Simulation summary

Task: estimate the r2SCAN+rVV10 result for wurtzite ZnO with Mg on 16.7% of the cation sites ((0001) film at -2% biaxial strain, one quasi-random Zn40Mg8O48 cell) (remark: not checked against measurements).
Answer: piezoelectrically stiffened longitudinal sound velocity along the c axis 7.11 km s⁻¹

Task: estimate the ωB97M-V//ωB97X-D3(BJ) result for the gas-phase reaction Si(OCH3)3(CH2CH2CH3) + SiH3OH → Si(OCH3)2(OSiH3)(CH2CH2CH3) + CH3OH (second reactant: a molecular model of a lone silanol, in its smallest model; surface modeled: silica) (remark: not checked against measurements).
Answer: 298 K reaction enthalpy -20.9 kJ mol⁻¹, reaction Gibbs energy ΔrG at 100 °C and 1 bar -18.9 kJ mol⁻¹, reaction Gibbs energy ΔrG at 200 °C and 1 bar -18.0 kJ mol⁻¹, reaction Gibbs energy ΔrG at 300 °C and 1 bar -17.0 kJ mol⁻¹ and reaction Gibbs energy ΔrG at 400 °C and 1 bar -16.0 kJ mol⁻¹

Task: estimate the LAK + a wind-force scattering model result for the vacancy-mediated Zr self-diffusion jump in zirconium trialuminide (I4/mmm, no. 139) (D0_23 (tI16) polymorph, migration path of 4.09 Å, initial-to-final site vector (0, 0, -0.24) in crystal coordinates) (remark: the same calculation in r2SCAN missed its lab check; may depend on the cell's size; the crystal distorts easily, so it may depend on the cell; another atom leaves its site on the way; its sign is often wrong in transition metals).
Answer: wind effective charge–resistivity product K for current along the hop direction (negative if the atom is pushed with the electrons) -312 micro-ohm cm

Task: estimate the DD-RSH-CAM result for Ge-site Au in ordered Ge0.25Si0.75 (P-4m2, no. 115) (chemically ordered alloy) (remark: spin-orbit coupling matters here, and is left out; less sure for a partly filled d or f shell; this method missed its lab check).
Answer: (0/+1) level relative to the valence band maximum 0.31 eV, (0/+1) level's depth below the conduction band minimum 0.59 eV, (−1/0) level relative to the valence band maximum 0.56 eV and (−1/0) level's depth below the conduction band minimum 0.33 eV

Q: What does LAK on r2SCAN geometries give for an O atom (bonded to 2 In and 1 Zn; 2.84 Å from the defect) at an O vacancy (charge 0; the missing O was bonded to 2 In and 2 Zn; nearest metals Zn at 1.7 Å, In at 2.0 Å, In at 2.1 Å, Zn at 2.4 Å and In at 3.2 Å) in amorphous In-Ga-Zn oxide (In:Ga:Zn = 1:1:2) (remark: such values missed their lab check; a learned potential made the glass)?
A: The C_Q(¹⁷O) is 3.74 MHz.

Task: estimate the HSE result for a defect pair of Ga-site B and interstitial N in wurtzite gallium nitride (charge +2, spin 1/2, about Cs symmetry, nucleus: N with 1 B at 1.46 Å and 3 Ga at 1.94 to 2.07 Å, 2.41 Å from the atom with the most spin).
Answer: a_iso(¹⁴N) 5.95 MHz, b(¹⁴N) in A∥ = a + 2b 1.35 MHz, CQ(¹⁴N) -1.22 MHz, EFG asymmetry parameter η 0.20, net spin within the atom's Voronoi cell 0.022 electrons and atomic s spin population ρs (PAW sphere) 0.002 electrons

Task: estimate the r2SCAN+rVV10//rev-vdW-DF2 result for the reaction Si3H8* + Cl* → SiH3SiH2SiH2* + HCl* on Co/Si-terminated CoSi(100) (remark: not checked against measurements; an adsorbate has partly split; the slab's lower magnetic state isn't used).
Answer: ΔrE for separately adsorbed species 0.58 eV

Q: What does r²SCAN give for a (43-71) twin boundary in TaN with the WC structure (remark: a lower structure may exist)?
A: The nearest-neighbor N-N distance is 2.54 Å, the minimum interatomic distance between N and Ta is 1.99 Å and the nearest-neighbor Ta-Ta distance is 2.74 Å.

Task: estimate the r²SCAN result for a Zn atom (bonded to 4 O; 3.93 Å from the defect) at an O vacancy holding two H (charge +2; as one H on metal and a hydroxyl; the missing O was bonded to 4 In; nearest metals In at 1.9 Å, In at 2.2 Å, In at 2.3 Å, In at 2.3 Å and Zn at 3.5 Å) in amorphous InZnO_x (In/Zn = 1/1) (remark: not checked against measurements; a learned potential made the glass; without the cell's charged background, about 0.2 eV higher per unit of positive charge; with the core hole its sign may differ).
Answer: initial-state Zn 1s binding energy relative to the average for zinc in the defect-free film -0.16 eV and Zn 1s binding energy shift in the initial-state approximation, relative to the same atom without the defect -0.03 eV

Task: estimate the r²SCAN result for the 180° ferroelectric domain wall on (100) in tetragonal BaTiO3 (-1.5% biaxial strain, ⊥ Ps) (remark: the same calculation in r2SCAN+rVV10 missed its lab check).
Answer: 2ξ (tanh wall profile) 2.2 Å

Task: estimate the transition-state theory on r2SCAN+rVV10 (no better than guessing on published processes) result for the initial uptake of MoOCl4 after the inhibitor butanal (100 Pa; a full layer wherever it stays) on clean TiN(100) versus amorphous SiO2 with a surface OH density of 4.1 per nm² (gas-phase precursor at a pressure of 10 Pa) (remark: this method missed its lab check on sticking probabilities; first steps on ideal surfaces, not a film's selectivity; one patch of a glass that a learned potential made; the limits are for a further step that takes 1 s or no time; the slab has a lower form; this approach missed its lab check on selectivity).
Answer: lower bound of log10 of the TiN(100)-to-SiO2 uptake-rate ratio at 250 °C -6.3, lower bound of log10 of the TiN(100)-to-SiO2 uptake-rate ratio at 400 °C -8.3, lower bound of log10 of the TiN(100)-to-SiO2 uptake-rate ratio at 550 °C -9.4, upper limit of log10 of the uptake rate on TiN(100) over that on SiO2 at 250 °C 1.2, upper limit of log10 of the uptake rate on TiN(100) over that on SiO2 at 400 °C 1.8 and upper limit of log10 of the uptake rate on TiN(100) over that on SiO2 at 550 °C 2.2

Task: estimate the HSE result for interstitial Ta in α-AlF3 (R-3c) (remark: a lower state may be missing; spin-orbit coupling matters here, and is left out; less sure for a partly filled d or f shell; a charge may not be stable; the host's gap may be too narrow; this method missed its lab check).
Answer: (−1/0) level relative to the valence band maximum 9.13 eV, (−1/0) level's depth below the conduction band minimum 1.40 eV, (−2/−1) level relative to the valence band maximum 9.25 eV and (−2/−1) level's depth below the conduction band minimum 1.28 eV

Q: What does rev-vdW-DF2 give for gaseous Al2(C6H12NO)2(Me)4 (C6H12NO has SMILES CC([O-])=NC(C)(C)C) (from the crystal with space group C2)?
A: The dipole moment μ is 0.38 D, the lowest harmonic vibrational wavenumber is 13 cm-1, the average length of the Al–N bonds is 2.147 Å, the average length of the Al–O bonds is 1.994 Å and the average length of the Al–C bonds is 1.975 Å.

Task: estimate the HSE result for Mg-site Sc in rutile magnesium fluoride (μi = μi(pure element) for every species) (remark: a hybrid suits this metal reservoir poorly; not checked against measurements).
Answer: formation energy ΔEf with the Fermi level at the center of the bandgap -2.02 eV, defect charge state q (EF at midgap) 1 e, E_f(q = +1, EF = E_VBM) -6.76 eV and E_f(q = 0, EF = E_VBM) 0.96 eV

Q: What does LAK give for calcium digermanide (P6_3mc, no. 186) (crystal structure from r2SCAN)?
A: The ballistic conductance per unit area across the (0001) plane is 0.0409 ×10¹⁵ S/m², the ballistic conductance per unit area across the (10-10) plane is 0.0520 ×10¹⁵ S/m², the ballistic conductance per unit area across the (11-20) plane is 0.0534 ×10¹⁵ S/m² and the ballistic conductance per unit area across the (10-11) plane is 0.0521 ×10¹⁵ S/m².

Q: What does ωB97X-D3(BJ) give for gaseous YCl3(OH2)⁻ (doublet, anion of: aquatrichloroyttrium)?
A: The largest Cl–Y–O bond angle is 177 degrees.

Task: estimate the r2SCAN+rVV10//rev-vdW-DF2 result for the reaction Hdmpd* → dmpd* + H* on Ru(10-15) (Hdmpd: 2,4-dimethyl-1,3-pentadiene, dmpd: 2,4-dimethylpentadienyl) (remark: the same calculation in rev-vdW-DF2 missed its lab check).
Answer: ETS − EIS, with the adsorbed reactant as initial state 0.14 eV and transition-state energy referenced to the vapour-phase reactant -3.54 eV

Q: What does transition-state theory with Eckart tunneling on PBE0-D3(BJ)//ωB97X-D3(BJ) give for the gas-phase silylation TaCl5 + SiHCl3 → Ta(SiCl3)Cl4 + HCl (remark: not checked against measurements)?
A: The log10 rate constant (cm3 molecule-1 s-1, 100 °C, high-P limit) is -33.6, the log10 rate constant (cm3 molecule-1 s-1, 200 °C, high-P limit) is -29.7, the log10 rate constant (cm3 molecule-1 s-1, 300 °C, high-P limit) is -27.1 and the log10 rate constant (cm3 molecule-1 s-1, 400 °C, high-P limit) is -25.3.

Task: estimate the ωB97X-D3(BJ) result for the gas-phase reaction Al(CH3CH(CH3)O)(CH3)2 + SiH(OSiH3)3 → Al(Si(OSiH3)3)(CH3)2 + CH3CH(CH3)OH (second reactant: a molecular model of a hydride; surface modeled: silica) (remark: another of the model's groups binds in the highest saddle, which may lie too low).
Answer: entropy of the singlet transition state for step 1 of 2 relative to the separated reactants at 298 K and 1 bar -223.3 J/(mol K) and zero-point energy contribution to the transition-state enthalpy relative to the separated reactants (singlet pathway, step 1 of 2) -0.1 kJ mol⁻¹

Task: estimate the rev-vdW-DF2 result for the reaction CCHCCHCHCHCO* → CCHCHCHCCHC* + O* on Rh(111) (remark: this method missed its lab check).
Answer: ETS − EIS, with the adsorbed reactant as initial state 1.56 eV

Task: estimate the r²SCAN result for HfO2:Ca (Pca2₁, 3.12% cation-site substitution, 1.56% of O sites vacant for charge balance) ((111) epitaxial film, biaxial strain of +2%, alloy modelled by one Hf31CaO63 SQS, spatially uniform switching where the spacer layers turn polar and the polar layers turn into spacers) (remark: not checked against measurements).
Answer: relative energy of the reversed state (initial state = 0, dopants not redistributed) 9.8 meV per formula unit and Ps = ΔP/2 along the c axis 43.4 μC cm⁻²

Q: What does r2SCAN+rVV10 give for the etch step F2(g) → F (on the site's neighbour H) + F (on the site's own Si), with the surface's Si-H parted, which frees HF (the first reaction of F2 near the Si-C back bond of (*C)3SiH) on 4H-SiC(0001) with a monolayer of H (one on each outermost Si atom) (periodic slab with a lateral area of 0.98 nm²) (remark: on the hexagonally stacked one of this polytype's two terraces; charges from the smooth valence density)?
A: The summed Bader partial charge of the atoms supplied by the gas (after reaction, before product desorption) is -1.64 e.

Task: estimate the r²SCAN result for Si-site Gd in alpha-quartz silica.
Answer: minimum Gd–O interatomic distance in charge state +3 2.08 Å, Gd dopant offset from the lattice site at q = +3 2.43 Å, minimum Gd–O interatomic distance in charge state +2 2.16 Å, Gd dopant offset from the lattice site at q = +2 1.71 Å, minimum Gd–O interatomic distance in charge state +1 2.08 Å and Gd dopant offset from the lattice site at q = +1 1.56 Å

Task: estimate the ωB97X-D3(BJ) result for gaseous Co(CO)3(NO)⁺ (doublet, cation of: tricarbonyl(nitrosyl)cobalt).
Answer: stockholder (Hirshfeld) charge on Co 0.20 e, Hirshfeld q_min(CO ligand) 0.18 e, most positive Hirshfeld charge on a single CO ligand 0.20 e, Hirshfeld charge on the nitrosyl ligand 0.22 e, unpaired spin population on cobalt from Hirshfeld analysis 1.70 and minimum Hirshfeld spin population on a single CO ligand 0.01